Computed values

Ta2W3Ge (R-3m)
functional: DFT (PBEsol)
elastic constant C33: 450.6 GPa
elastic constant C44: 98.34 GPa
Drude plasma energy (mean over directions): 3.049 eV
Drude plasma energy (in the basal plane): 2.925 eV
Drude plasma energy (along c): 3.282 eV
resistivity times mean free path, ρλ (mean over directions): 28.55 10⁻¹⁶ Ω m²